Calculated properties

compound  symmetry  system  functional  remark  result
Ag1 Ca2 Cl6 Li1  R3  -  vdW-DF  -  harmonic average of the effective mass of holes over crystal directions 3.561 m₀
Ge1 S3 Zn1  R-3  -  revTPSS  -  harmonic average of the effective mass of holes over crystal directions 0.461 m₀
As1 F5 Fr2 O1  I4mm  -1.6% uniaxial strain along [110]  MVS  doubtful  harmonic average of the effective mass of holes over crystal directions 3.317 m₀
Ba2 I6 Sn1  R-3m  on the lattice of Sr2SnI6  r2SCAN+rVV10  doubtful  harmonic average of the effective mass of holes over crystal directions 1.647 m₀
C11H24Cl6Tl2Te2  P-1  -  r2SCAN+D3(BJ)  -  harmonic average of the effective mass of holes over crystal directions 3.974 m₀
Cd6 S1 Se1 Te8 Zn4  P1  -  r²SCAN  -  harmonic average of the effective mass of holes over crystal directions 0.233 m₀
Ga1 O6 Sc1 W1  P-31c  -  r²SCAN  doubtful  harmonic average of the effective mass of holes over crystal directions 2.658 m₀
O8 Pb3 Sb2  C2/m  +3% biaxial strain in the (001) plane  r2SCAN+rVV10  -  harmonic average of the effective mass of holes over crystal directions 1.432 m₀; strain energy 5.966 meV per atom; mean in-plane stress σ∥ (positive = tensile) 2.105 GPa
Ba1 Hf2 O6 Pb1  Pmm2  +6.75% shear strain between [001] and [010]  r²SCAN  doubtful  harmonic average of the effective mass of holes over crystal directions 1.631 m₀
C7H5NO5  P-1  -  r2SCAN+D3(BJ)  -  harmonic average of the effective mass of holes over crystal directions 2.906 m₀
Pb5 S3 Sn1 Te3  P3m1  -1.2% uniaxial strain along [0001]  r²SCAN  doubtful  harmonic average of the effective mass of holes over crystal directions 0.172 m₀
Cd1 Ga2 N2 O4 Zn3  P1  -1.5% uniaxial strain along [100]  r²SCAN  -  harmonic average of the effective mass of holes over crystal directions 0.652 m₀; strain energy 1.784 meV per atom; stress along the uniaxial loading direction (positive for tension) -2.919 GPa
S3 Sr1  Aea2  -  PBEsol  -  harmonic average of the effective mass of holes over crystal directions 0.658 m₀
Si3H12AlN  R3m  -  mTASK  doubtful  harmonic average of the effective mass of holes over crystal directions 3.370 m₀
As3 Be4 Rb1  P4/mmm  on the lattice of CsBe4As3  AM05  -  harmonic average of the effective mass of holes over crystal directions 0.250 m₀
YTaO4  P-4m2  at 7.5 GPa  r²SCAN  -  harmonic average of the effective mass of holes over crystal directions 1.369 m₀
β-Si3N4  -  -  GFN1-xTB (tight binding)  -  harmonic average of the effective mass of holes over crystal directions 1.693 m₀
Cl4 Cs1 H2 Rb1  I422  at 0.5 GPa  HSE06  doubtful  harmonic average of the effective mass of holes over crystal directions 1.577 m₀
H5 Na2 Sc1  P4/mmm  -  LDA  -  harmonic average of the effective mass of holes over crystal directions 0.732 m₀
As1 Ge1 S3  C2/m  -  rev-vdW-DF2  -  harmonic average of the effective mass of holes over crystal directions 1.163 m₀; median optical excitation energy 3.718 eV
Cs2TeCl4Br2  I4/mmm  -  PBEsol  -  harmonic average of the effective mass of holes over crystal directions 1.454 m₀; polycrystalline shear modulus in the Voigt-Reuss-Hill approximation 6.23 GPa; Hill-averaged Young's modulus 15.75 GPa; elastic stiffness coefficient c11 20.09 GPa; elastic stiffness coefficient c12 5.46 GPa
Sn4PbZnSe6  C2/m  -  r²SCAN  -  harmonic average of the effective mass of holes over crystal directions 0.161 m₀; median optical excitation energy 2.467 eV
NaHSe  P4mm  -  rev-vdW-DF2  doubtful  harmonic average of the effective mass of holes over crystal directions 1.208 m₀
In1 N3 Sc1 Y1  Imm2  -0.75% uniaxial strain along [001]  PBEsol  -  harmonic average of the effective mass of holes over crystal directions 0.579 m₀; strain energy 0.704 meV per atom; stress along the uniaxial loading direction (positive for tension) -2.211 GPa